{"formula": "binding of HF to [RuO2F(OH)(H2O)] in water to give [RuO2F2(H2O)2]", "xc": "ωB97M-V/SMD//B3LYP-D4 with 12 explicit outer waters", "remark": "not checked against measurements, and ωB97M-V/SMD's mean absolute error on binding constants is 1.8 log units", "logarithm of the equilibrium constant (log_10 K) at 25 °C": -0.7, "standard Gibbs free energy of reaction at 25 °C [kJ mol⁻¹]": 4.2}
{"formula": "the aqueous equilibrium [Hf(OH)4(H2O)2] + C2H6O2 ⇌ [Hf(C2H5O2)(OH)3(H2O)] + 2 H2O", "case": "ligand, in any protonation state: ethylene glycol", "xc": "ωB97M-V/SMD//B3LYP-D4 with 12 explicit outer waters", "remark": "not checked against measurements, and ωB97M-V/SMD's mean absolute error on binding constants is 1.8 log units", "logarithm of the equilibrium constant (log_10 K) at 25 °C": 2.0, "standard Gibbs free energy of reaction at 25 °C [kJ mol⁻¹]": -11.6}
{"formula": "reaction [AsO2(OH)2]⁻ + C2H4O2 ⇌ [AsO2(C2H3O2)(OH)]⁻ + H2O in aqueous solution", "case": "ligand, in any protonation state: acetate", "xc": "DLPNO-CCSD(T)/CBS//B3LYP-D4 plus ωB97M-V/SMD solvation with no outer waters", "remark": "not checked against measurements, and ωB97M-V/SMD's mean absolute error on binding constants is 8.1 log units", "logarithm of the equilibrium constant (log_10 K) at 25 °C": -3.6}
{"formula": "reaction [Ge(OH)5]⁻ + C2H4O2 ⇌ [Ge(C2H3O2)(OH)4]⁻ + H2O in aqueous solution", "case": "ligand, in any protonation state: acetate", "xc": "r²SCAN-D4/SMD//B3LYP-D4 with 12 explicit outer waters", "remark": "not checked against measurements, and ωB97M-V/SMD's mean absolute error on binding constants is 1.8 log units", "logarithm of the equilibrium constant (log_10 K) at 25 °C": 3.3}